1. monoclinic Ga2O3, Mo at the Ga position, on the Ga site with 6 O neighbours at a mean 2.00 Å, net spin 0 μB at charge +3 and 1 μB at charge +2, in a metastable form at charge +3: HSE06 (remark: such barriers missed their lab check, and real ones can be far lower) electron capture barrier from Marcus theory (initial charge state +3) 0.89 eV
2. 4H-SiC, interstitial C next to Mg at the Si position, on the quasi-cubic site of Si, net spin 1 μB at charge +1 and 0 μB at charge 0, in a metastable form at charge +1: HISS (remark: such barriers missed their lab check, and real ones can be far lower) nonradiative hole capture barrier in the Marcus approximation, charge state 0 before capture 0.00 eV
3. h-BN (P63/mmc), vacancy of B, net spin 2 μB at charge -1 and 1 μB at charge -2: DD-r2SCAN (remark: other motions may carry the capture; one vibration describes it poorly; the carrier changes its orbital on the way; such barriers missed their lab check, and real ones can be far lower) electron capture barrier from Marcus theory (initial charge state -1) 0.17 eV
4. wurtzite AlN (P63mc), P at the N position, net spin 0 μB at charge +4 and 1 μB at charge +3: HISS (remark: it has rearranged away from the named sites; the same atoms are lower as another defect; a lower electronic state was found; an unsure charge correction; one vibration describes it poorly; such barriers missed their lab check, and real ones can be far lower) electron capture barrier from Marcus theory (initial charge state +4) 1.66 eV, classical barrier for hole capture at charge state +3 (configuration-coordinate diagram) 0.52 eV, nonradiative hole capture barrier in the Marcus approximation, charge state +3 before capture 0.32 eV
5. cubic Y2O3 (Ia-3), Zn on Y's site, on the Y site with 6 O neighbours at a mean 2.28 Å, net spin 2 μB at charge +1 and 1 μB at charge 0: DD-r2SCAN (remark: the same atoms are lower as another defect; the host also self-traps holes; such barriers missed their lab check, and real ones can be far lower) nonradiative hole capture barrier in the Marcus approximation, charge state 0 before capture 0.02 eV
6. alpha-Al2O3, Ta interstitial, net spin 0 μB at charge +3 and 1 μB at charge +2, in a metastable form at charge +2: r²SCAN (remark: one charge is never the lowest (negative U); it has rearranged away from the named sites; such barriers missed their lab check, and real ones can be far lower) electron capture barrier from Marcus theory (initial charge state +3) 0.38 eV
7. wurtzite GaN (P63mc), Cd on Ga's site next to Mg on Ga's site, net spin 2 μB at charge 0 and 1 μB at charge -1: HISS (remark: such barriers missed their lab check, and real ones can be far lower) nonradiative hole capture barrier in the Marcus approximation, charge state -1 before capture 0.00 eV
8. rutile SnO2, vanadium at the Sn position, net spin 1 μB at charge 0 and 2 μB at charge -1: r²SCAN (remark: one charge would lose its carrier to a band; from an extrapolated curve; such barriers missed their lab check, and real ones can be far lower) electron capture barrier from Marcus theory (initial charge state 0) 0.54 eV, nonradiative hole capture barrier in the Marcus approximation, charge state -1 before capture 0.98 eV
9. C (Fd-3m), vacancy next to B on a lattice site, net spin 2 μB at charge -1 and 1 μB at charge -2: DD-r2SCAN (remark: the pair isn't bound at some charges; such barriers missed their lab check, and real ones can be far lower) electron capture barrier from Marcus theory (initial charge state -1) 1.07 eV
10. 2H-WSe2, Re at the W position, net spin 0 μB at charge +1 and 1 μB at charge 0: HISS (remark: the carrier changes its orbital on the way; such barriers missed their lab check, and real ones can be far lower) electron capture barrier from Marcus theory (initial charge state +1) 0.05 eV, classical barrier for hole capture at charge state 0 (configuration-coordinate diagram) 0.42 eV, nonradiative hole capture barrier in the Marcus approximation, charge state 0 before capture 0.45 eV
11. beta-Si3N4, N vacancy defect next to C at the Si position, on the N site with 3 Si neighbours at a mean 1.73 Å, net spin 0 μB at charge +1 and 1 μB at charge 0: r²SCAN (remark: other motions may carry the capture; such barriers missed their lab check, and real ones can be far lower) electron capture barrier from Marcus theory (initial charge state +1) 0.61 eV
12. monoclinic ZrO2 (P21/c), interstitial N, net spin 1 μB at charge +4 and 0 μB at charge +3, in a metastable form at charge +3: HSE06 (remark: one charge is never the lowest (negative U); from an extrapolated curve; such barriers missed their lab check, and real ones can be far lower) electron capture barrier from Marcus theory (initial charge state +4) 1.03 eV
13. zinc-blende SiGe (F-43m), vacancy of Ge next to interstitial O, an ordered alloy, net spin 0 μB at charge 0 and 1 μB at charge -1, in a metastable form at charge -1: DD-r2SCAN (remark: such barriers missed their lab check, and real ones can be far lower) electron capture barrier from Marcus theory (initial charge state 0) 0.27 eV, nonradiative hole capture barrier in the Marcus approximation, charge state -1 before capture 0.35 eV
14. zinc-blende GaP, Ga vacancy defect, net spin 1 μB at charge -2 and 0 μB at charge -3: r²SCAN (remark: the carrier changes its orbital on the way; such barriers missed their lab check, and real ones can be far lower) electron capture barrier from Marcus theory (initial charge state -2) 0.83 eV, nonradiative hole capture barrier in the Marcus approximation, charge state -3 before capture 0.78 eV
15. diamond cubic Si (Fd-3m), N on Si's site next to interstitial Ni, net spin 0 μB at charge +1 and 1 μB at charge 0, in a metastable form at charge 0: HSE06 (remark: a lower electronic state was found; such barriers missed their lab check, and real ones can be far lower) electron capture barrier from Marcus theory (initial charge state +1) 0.17 eV, classical barrier for hole capture at charge state 0 (configuration-coordinate diagram) 0.00 eV, nonradiative hole capture barrier in the Marcus approximation, charge state 0 before capture 0.01 eV
16. monoclinic HfO2 (P21/c), Ta at the Hf position next to Sn at the Hf position, net spin 1 μB at charge 0 and 0 μB at charge -1: DD-r2SCAN (remark: one charge is never the lowest (negative U); such barriers missed their lab check, and real ones can be far lower) electron capture barrier from Marcus theory (initial charge state 0) 0.16 eV
17. zinc-blende InP (F-43m), interstitial P, net spin 0 μB at charge +1 and 1 μB at charge 0: DD-r2SCAN (remark: a lower electronic state was found; other motions may carry the capture; one vibration describes it poorly; from an extrapolated curve; such barriers missed their lab check, and real ones can be far lower) nonradiative hole capture barrier in the Marcus approximation, charge state 0 before capture 0.00 eV
18. 2H-WS2 (P63/mmc), N on S's site, net spin 1 μB at charge 0 and 0 μB at charge -1: HISS (remark: such barriers missed their lab check, and real ones can be far lower) nonradiative hole capture barrier in the Marcus approximation, charge state -1 before capture 0.25 eV
19. HfZrO4 (Pc), interstitial O, net spin 1 μB at charge -1 and 0 μB at charge -2: r²SCAN (remark: one charge is never the lowest (negative U); from an extrapolated curve; such barriers missed their lab check, and real ones can be far lower) electron capture barrier from Marcus theory (initial charge state -1) 0.72 eV
20. rutile GeO2, Zn at the Ge position, net spin 3 μB at charge +1 and 2 μB at charge 0: HSE06 (remark: from an extrapolated curve; such barriers missed their lab check, and real ones can be far lower) nonradiative hole capture barrier in the Marcus approximation, charge state 0 before capture 0.13 eV
21. zinc-blende CdTe (F-43m), Sb at the Cd position, net spin 0 μB at charge +1 and 1 μB at charge 0: HSE06 (remark: other motions may carry the capture; one vibration describes it poorly; from an extrapolated curve; such barriers missed their lab check, and real ones can be far lower) nonradiative hole capture barrier in the Marcus approximation, charge state 0 before capture 0.14 eV
22. zinc-blende GaAs (F-43m), Cl on As's site, net spin 1 μB at charge +1 and 0 μB at charge 0: HSE06 (remark: one charge is never the lowest (negative U); one vibration describes it poorly; from an extrapolated curve; such barriers missed their lab check, and real ones can be far lower) electron capture barrier from Marcus theory (initial charge state +1) 0.06 eV, classical barrier for hole capture at charge state 0 (configuration-coordinate diagram) 0.04 eV, nonradiative hole capture barrier in the Marcus approximation, charge state 0 before capture 0.00 eV
23. InGaZnO4 (P2/m), Sn on Ga's site next to a vacancy of In, with its cations ordered, on the In site with 6 O neighbours at a mean 2.19 Å, net spin 2 μB at charge 0 and 1 μB at charge -1: DD-r2SCAN (remark: one charge is never the lowest (negative U); the same atoms are lower as another defect; such barriers missed their lab check, and real ones can be far lower) electron capture barrier from Marcus theory (initial charge state 0) 0.26 eV, nonradiative hole capture barrier in the Marcus approximation, charge state -1 before capture 0.05 eV
24. cubic ZnS, Ge at the Zn position, net spin 1 μB at charge +1 and 0 μB at charge 0: DD-r2SCAN (remark: such barriers missed their lab check, and real ones can be far lower) electron capture barrier from Marcus theory (initial charge state +1) 0.68 eV, classical barrier for hole capture at charge state 0 (configuration-coordinate diagram) 1.11 eV, nonradiative hole capture barrier in the Marcus approximation, charge state 0 before capture 0.64 eV